Simulation summary

RPBE predicts that an ordered alloy formed by replacing 1 out of every 8 In atoms with Be in indium phosphide (InP) (F-43m) (cell formula In7BeP8, SG F-43m, charge 0, shear plane (111), shear direction [11-2], other σ_ij = 0) has a true shear stress (at 1.4% shear strain) of 0.30 GPa, a true shear stress (at 3.5% shear strain) of 0.72 GPa, a true shear stress (at 7% shear strain) of 1.40 GPa, a true shear stress (at 10.5% shear strain) of 2.02 GPa, a true shear stress (at 14% shear strain) of 2.58 GPa and a true shear stress (at 17.5% shear strain) of 3.06 GPa.

RPBE predicts that the Ir-Al compound IrAl3 (P63/mmc) (Na3As prototype, fully relaxed shear in the (0001)[-12-10] slip system) (remark: past the first instability in r2SCAN) has a true shear stress (at 21% shear strain) of 7.51 GPa, a true shear stress (at 24.5% shear strain) of 8.01 GPa, a true shear stress (at 28% shear strain) of 8.40 GPa, a true shear stress (at 31.5% shear strain) of 8.34 GPa and a true shear stress (at 35% shear strain) of 7.68 GPa.

r2SCAN gives an ordered alloy formed by replacing 1 out of every 16 Ge atoms with As in Ge (Fd-3m) (cell formula Ge15As, SG F-43m, charge 0, shear plane (111), shear direction [11-2], other σ_ij = 0) a true shear stress (at 21% shear strain) of 4.59 GPa, a true shear stress (at 24.5% shear strain) of 5.04 GPa, a true shear stress (at 28% shear strain) of 5.32 GPa, a true shear stress (at 31.5% shear strain) of 5.41 GPa, a true shear stress (at 33.2% shear strain) of 5.39 GPa and a true shear stress (at 35% shear strain) of 5.44 GPa.

PBEsol predicts that Al3Sc (Pm-3m) (L12 structure, in shear on (110) along [001], other stresses relaxed) has a true shear stress (at 21% shear strain) of 13.3 GPa.

RPBE predicts that ruthenium silicide (RuSi) (Pm-3m) ((123)[-1-11] shear loading, all other σ_ij = 0) has a true shear stress (at 1.4% shear strain) of 1.58 GPa, a true shear stress (at 3.5% shear strain) of 4.09 GPa, a true shear stress (at 7% shear strain) of 8.60 GPa, a true shear stress (at 10.5% shear strain) of 12.7 GPa and a true shear stress (at 14% shear strain) of 15.2 GPa.

r2SCAN predicts that gallium antimonide (GaSb) (F-43m) ((111)[11-2] shear at a constant hydrostatic pressure of 4 GPa, other stress components relaxed, stress and strain relative to the hydrostatic state) has a true shear stress (at 21% shear strain) of 3.62 GPa, a true shear stress (at 24.5% shear strain) of 3.65 GPa, a true shear stress (at 26.3% shear strain) of 3.67 GPa, a true shear stress (at 28% shear strain) of 3.66 GPa, a true shear stress (at 29.8% shear strain) of 3.60 GPa and a true shear stress (at 31.5% shear strain) of 3.50 GPa.

RPBE predicts that magnesium fluoride (MgF2) (P42/mnm) (rutile-type structure, shear on (010) along [001], other stresses relaxed) has a true shear stress (at 1.4% shear strain) of 0.68 GPa, a true shear stress (at 3.5% shear strain) of 1.68 GPa, a true shear stress (at 7% shear strain) of 3.32 GPa, a true shear stress (at 10.5% shear strain) of 4.87 GPa, a true shear stress (at 14% shear strain) of 6.29 GPa and a true shear stress (at 17.5% shear strain) of 7.60 GPa.

RPBE gives nickel silicide (Ni2Si) (Pnma) (Co2Si-type cell with c > a > b, [001] shear loading on (010), otherwise stress-free) a true shear stress (at 21% shear strain) of 5.37 GPa and a true shear stress (at 24.5% shear strain) of 5.02 GPa.

r2SCAN predicts that CoSi2 (Fm-3m) (fluorite-type structure, in shear on (110) along [1-10], other stresses relaxed) has a true shear stress (at 1.4% shear strain) of 0.72 GPa, a true shear stress (at 3.5% shear strain) of 1.81 GPa, a true shear stress (at 7% shear strain) of 3.66 GPa, a true shear stress (at 10.5% shear strain) of 5.58 GPa, a true shear stress (at 14% shear strain) of 7.47 GPa and a true shear stress (at 17.5% shear strain) of 9.29 GPa.

RPBE gives Ni (Fm-3m) ((110)[001] shear loading, all other σ_ij = 0) a true shear stress (at 1.4% shear strain) of 1.67 GPa, a true shear stress (at 3.5% shear strain) of 4.18 GPa, a true shear stress (at 7% shear strain) of 8.29 GPa, a true shear stress (at 10.5% shear strain) of 12.2 GPa and a true shear stress (at 14% shear strain) of 15.7 GPa.

PBEsol predicts that hafnium boride (HfB2) (P6/mmm) (AlB2 prototype, fully relaxed shear in the (0001)[2-1-10] slip system) has a true shear stress (at 21% shear strain) of 42.8 GPa, a true shear stress (at 24.5% shear strain) of 44.6 GPa, a true shear stress (at 28% shear strain) of 45.1 GPa and a true shear stress (at 31.5% shear strain) of 44.1 GPa.